Compound, Space group, Theory, "Fröhlich coupling α of the more strongly coupled carrier, with r2SCAN's phonons"
orthorhombic MgZn3O4 (magnesium zinc oxide), No. 31, "r2SCAN's bands and phonons, by Fröhlich's formula", 3.0
AgZn6AlTe2S6, Cm, "r2SCAN's bands and phonons, by Fröhlich's formula", 1.0